{"compound": "dissociation of RuH(CO)⁻ into Ru(CO)⁻ and H in the gas phase", "method": "ωB97M-V//ωB97X-D3(BJ)", "remark": "not checked against measurements; a ground state's spin is unsure", "E_diss at 0 K [eV]": 2.89}
{"compound": "gas-phase dissociation SnMe2(tBu)⁻ → SnMe(tBu) + CH3⁻", "method": "ωB97M-V//ωB97X-D3(BJ)", "remark": "not checked against measurements", "E_diss at 0 K [eV]": 3.37}
{"compound": "dissociation of SnHBr3⁻ into SnBr3⁻ and H in the gas phase", "method": "ωB97M-V//ωB97X-D3(BJ)", "remark": "not checked against measurements", "E_diss at 0 K [eV]": 0.85}
{"compound": "gas-phase dissociation GeMe3(OPh)⁺ → GeMe3 + OPh⁺", "method": "ωB97M-V//ωB97X-D3(BJ)", "remark": "not checked against measurements", "E_diss at 0 K [eV]": 4.43}
{"compound": "gas-phase dissociation Nb(NtBu)(NEt2)3⁺ → Nb(NtBu)(NEt2)2⁺ (rearranged) + NEt2", "method": "ωB97M-V//ωB97X-D3(BJ)", "remark": "not checked against measurements", "E_diss at 0 K [eV]": 2.42}
{"compound": "the gas-phase dissociation Hmmp⁺ → CH3OCH2C(CH3)OH⁺ + CH3", "system": "parent molecule: 1-methoxy-2-methyl-2-propanol", "method": "ωB97M-V//ωB97X-D3(BJ)", "remark": "not checked against measurements", "E_diss at 0 K [eV]": 0.75}
{"compound": "gas-phase dissociation AlH2(NMe2)⁻ → AlH2⁻ + NMe2", "method": "ωB97M-V//ωB97X-D3(BJ)", "remark": "not checked against measurements; the ion is at best metastable", "E_diss at 0 K [eV]": 2.87}
{"compound": "dissociation of GeBr3I⁻ into GeBr3⁻ and I in the gas phase", "method": "ωB97M-V//ωB97X-D3(BJ)", "remark": "not checked against measurements", "E_diss at 0 K [eV]": 0.87}
{"compound": "the gas-phase dissociation MoO2ClBr⁻ → MoO2Cl + Br⁻", "method": "ωB97M-V//ωB97X-D3(BJ)", "remark": "not checked against measurements", "E_diss at 0 K [eV]": 3.01}
{"compound": "gas-phase fragmentation of the rearranged NbH5⁺ cation to H⁺ and neutral NbH4", "method": "ωB97M-V//ωB97X-D3(BJ)", "remark": "not checked against measurements", "E_diss at 0 K [eV]": 8.06}
{"compound": "TaH2Cl⁺ + Cl dissociation pathway of isolated TaH2Cl2⁺", "method": "ωB97M-V//ωB97X-D3(BJ)", "remark": "not checked against measurements", "E_diss at 0 K [eV]": 5.01}
{"compound": "reaction MoSCl3⁺(g) → MoCl3(g) + S⁺(g)", "method": "ωB97M-V//ωB97X-D3(BJ)", "remark": "not checked against measurements", "E_diss at 0 K [eV]": 5.77}
{"compound": "gas-phase dissociation SiH2(iBu)⁻ → SiH2⁻ + iBu", "method": "ωB97M-V//ωB97X-D3(BJ)", "remark": "not checked against measurements", "E_diss at 0 K [eV]": 2.86}
{"compound": "the gas-phase dissociation MoCp(allyl)⁺ → MoCp + allyl⁺", "method": "ωB97M-V//ωB97X-D3(BJ)", "remark": "not checked against measurements; a ground state's spin is unsure", "E_diss at 0 K [eV]": 5.73}
{"compound": "gas-phase dissociation GaMe(SH)⁻ → GaMe + SH⁻", "method": "ωB97M-V//ωB97X-D3(BJ)", "remark": "not checked against measurements", "E_diss at 0 K [eV]": 1.40}
{"compound": "gas-phase dissociation HfH(NMe2)⁻ → Hf(NMe2) + H⁻", "method": "ωB97M-V//ωB97X-D3(BJ)", "remark": "not checked against measurements", "E_diss at 0 K [eV]": 2.28}
{"compound": "gas-phase reaction GaCl2(OCH2CF3)⁺ → GaCl(OCH2CF3)⁺ (rearranged) + Cl", "method": "ωB97M-V//ωB97X-D3(BJ)", "remark": "not checked against measurements", "E_diss at 0 K [eV]": 1.46}
{"compound": "gas-phase dissociation nacnac⁻ → CH3NC(CH3)CHC(CH3)N + CH3⁻", "system": "parent molecule: the neutral radical of the N,N'-dimethyl-2,4-pentanediiminato ligand", "method": "ωB97M-V//ωB97X-D3(BJ)", "remark": "not checked against measurements", "E_diss at 0 K [eV]": 4.68}
{"compound": "dissociation of NbFCl3⁻ into NbCl3⁻ and F in the gas phase", "method": "ωB97M-V//ωB97X-D3(BJ)", "remark": "not checked against measurements", "E_diss at 0 K [eV]": 5.79}
{"compound": "reaction GaFI2⁺(g) → GaFI(g) + I⁺(g)", "method": "ωB97M-V//ωB97X-D3(BJ)", "remark": "not checked against measurements", "E_diss at 0 K [eV]": 3.16}
{"compound": "gas-phase dissociation Ir(C5Me5)⁻ → Ir⁻ + C5Me5", "method": "ωB97M-V//ωB97X-D3(BJ)", "remark": "not checked against measurements", "E_diss at 0 K [eV]": 2.47}
{"compound": "loss of OH⁺ from gaseous Al(OH)2⁺ to leave neutral Al(OH)", "method": "ωB97M-V//ωB97X-D3(BJ)", "remark": "not checked against measurements; a structure keeps a stray imaginary mode", "E_diss at 0 K [eV]": 8.99}
{"compound": "gas-phase dissociation ZnEt(iPr)⁻ → Zn(iPr)⁻ + C2H5", "method": "ωB97M-V//ωB97X-D3(BJ)", "remark": "not checked against measurements; more diffuse functions might bind the anion more; the ion is at best metastable", "E_diss at 0 K [eV]": 1.50}
{"compound": "gas-phase dissociation (SiMe2OMe)2O⁺ (rearranged) → CH3Si(O)(CH3)OSi(CH3)2OCH3⁺ (rearranged) + CH3", "system": "parent molecule: 1,3-dimethoxytetramethyldisiloxane", "method": "ωB97M-V//ωB97X-D3(BJ)", "remark": "not checked against measurements", "E_diss at 0 K [eV]": 0.25}
{"compound": "CH3CF2CF2⁺ + F dissociation pathway of isolated CF3CF2CH3⁺", "system": "parent molecule: 1,1,1,2,2-pentafluoropropane", "method": "ωB97M-V//ωB97X-D3(BJ)", "remark": "not checked against measurements", "E_diss at 0 K [eV]": 2.46}
{"compound": "the gas-phase dissociation WCl5(PMe3)⁻ → WCl5⁻ + PMe3", "method": "ωB97M-V//ωB97X-D3(BJ)", "remark": "not checked against measurements; far from the other functionals", "E_diss at 0 K [eV]": 1.27}
{"compound": "gas-phase dissociation MoO2Cl(NEtMe)⁺ → MoO2(NEtMe)⁺ + Cl", "method": "ωB97M-V//ωB97X-D3(BJ)", "remark": "not checked against measurements; the ion is at best metastable", "E_diss at 0 K [eV]": 3.36}
{"compound": "the gas-phase dissociation RuI2(CO)3⁻ → RuI(CO)3 + I⁻", "method": "ωB97M-V//ωB97X-D3(BJ)", "remark": "not checked against measurements", "E_diss at 0 K [eV]": 1.82}
{"compound": "the gas-phase dissociation Mo(EtCp)(CO)(NO)⁻ → Mo(CO)(NO) + EtCp⁻", "method": "ωB97M-V//ωB97X-D3(BJ)", "remark": "not checked against measurements; the double hybrid and the other functionals disagree; a ground state's spin is unsure", "E_diss at 0 K [eV]": 4.38}
{"compound": "gas-phase dissociation Ir(acac)(CO)2⁺ → Ir(CO)2 + acac⁺ (rearranged)", "system": "acac: acetylacetonato", "method": "ωB97M-V//ωB97X-D3(BJ)", "remark": "not checked against measurements", "E_diss at 0 K [eV]": 4.74}
{"compound": "gas-phase dissociation SnEt2⁻ → SnEt⁻ + C2H5", "method": "ωB97M-V//ωB97X-D3(BJ)", "remark": "not checked against measurements", "E_diss at 0 K [eV]": 2.07}
{"compound": "gas-phase dissociation GaBr3(NHMe2)⁺ → GaBr2(NHMe2)⁺ + Br", "method": "ωB97M-V//ωB97X-D3(BJ)", "remark": "not checked against measurements", "E_diss at 0 K [eV]": 0.80}